Formula & Space group & System & Functional & Calculated band gap [eV] \\
\hline
ZrMnCoGe & #216 & biaxially strained by -1.5% in the (001) plane & B3LYP+SOC & 1.36 \\
AgHg$_2$BSe$_4$ & #31 & - & B3PW91 & 1.29 \\
Ti$_2$Nb$_3$N$_5$ & #187 & - & HSEsol & 0.00 \\
Li$_2$Ba$_2$ZrSe$_3$S$_2$ & #12 & - & DFT (r2SCAN) & 0.97 \\